At the PBE level, N(O) (site 1 of 4) in monoclinic CdZn6O7 (C2/m) (14.3% N) shows a cell length a of 10.30 Å, a unit-cell parameter b of 3.069 Å, a c-axis length of 9.519 Å, an average distance from the dopant site to its 6 nearest neighbors of 2.222 Å and a change in average atomic volume of 0.145 %.

According to PET-OMat-S (machine-learned potential), a (101)-oriented tetragonal MnFe surface (P4/mmm) (5.9 Å film) has a surface formation energy of 2.52 J/m^2.

According to LDA, a 2D form of rhombohedral BiSbSe3 (R3m) (1 layer) has a VBM depth below vacuum of 5.77 eV.

At the LDA level, Ag2HgSiTe4 (I-42m) shows a ΔE_f of -0.06 eV atom⁻¹.